{"formula": "one C guest atom on free-standing monolayer 1H-WS2 with a top-and-bottom pair of V_S (closest possible)", "case": "at the maximum of the minimum-energy path through the sheet", "xc": "r²SCAN+rVV10", "remark": "bonds of the sheet break open", "harmonic wavenumber of the guest with the sheet held still (highest mode) [cm-1]": 847, "harmonic wavenumber of the guest with the sheet held still (2nd highest mode) [cm-1]": 843, "harmonic wavenumber of the guest with the sheet held still (3rd highest mode, negative if imaginary) [cm-1]": -326}